trigonal Zn5CdS6 in P3m1, at 0.5 GPa by PBE+D3(BJ) -> hole mass (harmonic mean over directions) 0.602 m_e
orthorhombic ZrSi2O6 in C222, -2% uniaxial strain along [100] by PBE (remark: doubtful) -> hole mass (harmonic mean over directions) 2.027 m_e
monoclinic ZrSiC2 in Cm by r²SCAN -> hole mass (harmonic mean over directions) 1.723 m_e
InI (indium(I) iodide), 2D slab by WC -> hole mass (harmonic mean over directions) 0.282 m_e
orthorhombic GeHf2O6 in C222, -2% biaxial strain in the (100) plane by PBE (remark: doubtful) -> hole mass (harmonic mean over directions) 2.734 m_e
SnGeSi2O8 in Imm2, +1.5% uniaxial strain along [010] by optB88-vdW -> hole mass (harmonic mean over directions) 1.523 m_e, energy relative to the unstrained cell 2.418 meV/atom, uniaxial stress, positive in tension 5.247 GPa
rhombohedral MgSiN2 (magnesium silicon nitride) in R3m, +1.5% biaxial strain in the (0001) plane by rSCAN (remark: doubtful) -> hole mass (harmonic mean over directions) 0.964 m_e
BiSb5Se2Te7, 2D slab by LAK -> hole mass (harmonic mean over directions) 0.416 m_e
trigonal ordered Cd0.5Zn0.5Te in P3m1 by r²SCAN -> hole mass (harmonic mean over directions) 0.270 m_e
InAl2Sb3 in P3m1 by PBE -> hole mass (harmonic mean over directions) 0.088 m_e
TaNbO5 in P2/m, -1% biaxial strain in the (100) plane by PBEsol (remark: doubtful) -> hole mass (harmonic mean over directions) 4.787 m_e
tetragonal Ca4PSbO in I4mm, +1.6% biaxial strain in the (001) plane by PBE -> hole mass (harmonic mean over directions) 0.338 m_e, energy relative to the unstrained cell 4.331 meV/atom, mean in-plane stress, positive in tension 1.804 GPa
orthorhombic PbTiSr2O6 in Amm2 by r²SCAN (remark: doubtful) -> hole mass (harmonic mean over directions) 1.825 m_e
α-lithium aluminate by PBE+D4 -> hole mass (harmonic mean over directions) 1.736 m_e
SrSnO2 in R3m by PBE -> hole mass (harmonic mean over directions) 1.375 m_e
trigonal ordered MoSe1.5Te0.5 in P3m1, -0.8% biaxial strain in the (0001) plane by r2SCAN+rVV10 -> hole mass (harmonic mean over directions) 1.260 m_e